First-principles data

Within OFR2, the (101) surface of IrCoGe4 (space group P4/mmm) (13.3 Å film) is found to have an average DOS within approximately ±0.2 eV of the Fermi level of 0.474 states/eV per atom.
tetragonal ordered Sr0.5Ca0.5Pb2SnTe4 (space group I4/mmm) was studied in HLE17, where its electron effective mass m* equals 0.27 m₀.